DFT results

[r2SCAN] CrIr2Pd (R-3m): bare intraband plasma frequency ħω_p = 5.89 eV, lowest bare plasma energy over all polarisations = 3.20 eV, Q_LSP (−ε′/ε″) at 633 nm = 0.45, solar absorptivity of the opaque material = 27 %, luminous transmittance of a 10 nm thick film = 12 %, energy width ΔE of the hyperbolic window = 0.00 eV
[r2SCAN] SrLaPdGe2 (C2/m): bare intraband plasma frequency ħω_p = 2.43 eV, lowest bare plasma energy over all polarisations = 1.82 eV, position of the lowest plasmon resonance = 12.80 eV, solar absorptivity of the opaque material = 54 %, luminous transmittance of a 10 nm thick film = 34 %, energy width ΔE of the hyperbolic window = 0.00 eV
[r2SCAN] YPdAs2 (I4/mmm): bare intraband plasma frequency ħω_p = 4.04 eV, lowest bare plasma energy over all polarisations = 2.63 eV, position of the lowest plasmon resonance = 16.29 eV, Q_LSP (−ε′/ε″) at 633 nm = 0.30, solar absorptivity of the opaque material = 38 %, luminous transmittance of a 10 nm thick film = 35 %
[r2SCAN] Y3Ir2Ga (P4/mmm): bare intraband plasma frequency ħω_p = 4.86 eV, lowest bare plasma energy over all polarisations = 4.19 eV, position of the lowest plasmon resonance = 13.49 eV, Q_LSP (−ε′/ε″) at 633 nm = 0.52, solar absorptivity of the opaque material = 39 %, luminous transmittance of a 10 nm thick film = 36 %
[r2SCAN] NbNi9Al2 (P4/mmm): bare intraband plasma frequency ħω_p = 2.52 eV, lowest bare plasma energy over all polarisations = 2.16 eV, position of the lowest plasmon resonance = 17.77 eV, Q_LSP (−ε′/ε″) at 633 nm = 0.28, solar absorptivity of the opaque material = 35 %, luminous transmittance of a 10 nm thick film = 16 %
[r2SCAN] MgTa3B8 (P6/mmm): bare intraband plasma frequency ħω_p = 5.33 eV, lowest bare plasma energy over all polarisations = 4.19 eV, Q_LSP (−ε′/ε″) at 633 nm = 0.39, solar absorptivity of the opaque material = 35 %, luminous transmittance of a 10 nm thick film = 29 %, absorptive part ε2 of the interband dielectric function averaged from 800 to 2500 nm = 48
[r2SCAN] Ca3Pt2Ag (P4/mmm): bare intraband plasma frequency ħω_p = 5.16 eV, lowest bare plasma energy over all polarisations = 4.98 eV, position of the lowest plasmon resonance = 10.37 eV, Q_LSP (−ε′/ε″) at 633 nm = 1.3, solar absorptivity of the opaque material = 33 %, luminous transmittance of a 10 nm thick film = 39 %
[r2SCAN] MgAgSn2 (P4/mmm): bare intraband plasma frequency ħω_p = 8.30 eV, lowest bare plasma energy over all polarisations = 7.47 eV, position of the lowest plasmon resonance = 12.73 eV, Q_LSP (−ε′/ε″) at 633 nm = 0.70, solar absorptivity of the opaque material = 20 %, luminous transmittance of a 10 nm thick film = 19 %